First-principles data

NaPbIn2Br6 [R3] was studied in r2SCAN+rVV10 shifted to the HSE06 gap, where its theoretical absorption onset relative to the band gap equals 0.24 eV, its optical absorption edge at 10 μm⁻¹ (direct transitions only) equals 0.79 eV, its α_direct at λ = 589 nm equals 2.9 per μm and its limiting efficiency of a 0.5-micrometre-thick solar cell based on the direct absorption spectrum equals 7.4 %.